First-principles data

Q: What does HSE06+D3 give for Cu5Se3 [Pmmn]?
A: The volume is 16 Å³/atom.

Q: What does r2SCAN+rVV10 give for CrGaMoTe4 [P3] (remark: the magnetic order is undecided)?
A: The largest atomic moment is 3.64 μB, the magnetisation is 0.20 T, the size of the spin polarisation at Fermi level is 53 % and the lead of parallel spins over the best other order is 0.0 meV per magnetic atom.

Task: estimate the r2SCAN+rVV10 result for AgHg2InTe4 [Pmn21].
Answer: bulk modulus 43 GPa

Q: What does r2SCAN+DMFT at 600 K with a fixed double counting give for Cs2NbS5V [Cm] (double counting: fixed, bands: r2scan, kelvin: 600)?
A: The magnetic ions' share of the states at the poorer edge of the gap by DMFT, taken as 0 if there is no gap or a wide band sets it is 0.00 %.

Q: What does r2SCAN+rVV10 give for S3Sn [R-3m]?
A: The density is 3.70 g/cm³, the energy above competing phases is 92 meV/atom, the cohesive energy is 3.47 eV/atom and the states at Fermi level is 0.19 per eV per atom.

Q: What does r2SCAN+rVV10 give for AgCu5P2 [P4/nmm]?
A: The volume is 14 Å³/atom.

Task: estimate the r2SCAN+U result for F6MnV2 [P42/mnm].
Answer: shear modulus 30 GPa and Young's modulus 82 GPa

Q: What does PBEsol+DMFT at 600 K with a fixed double counting, paramagnetic give for Fe3Ni2Cu3 [P4/mmm]?
A: The paramagnet's gap by DMFT is 0.0 eV, the largest instantaneous local moment along one axis by DMFT is 2.57 μB and the paramagnet's largest lasting local moment along one axis by DMFT is 2.20 μB.

Task: estimate the r2SCAN+U result for BaCo4RuO7 [Cc].
Answer: volume 12 Å³/atom

Task: estimate the r2SCAN+rVV10 result for CrGaGeS5 [P2/c] (remark: the magnetic order is undecided).
Answer: largest atomic moment 2.74 μB, magnetisation 0.11 T and lead of parallel spins over the best other order -1 meV per magnetic atom

Q: What does r2SCAN+U+rVV10 give for LiCu2VO4 [I-42m]?
A: The bulk modulus is 102 GPa.

Q: What does r2SCAN+rVV10 give for La2SbO5 [P21/c]?
A: The density is 6.50 g/cm³, the energy above competing phases is 64 meV/atom and the cohesive energy is 6.18 eV/atom.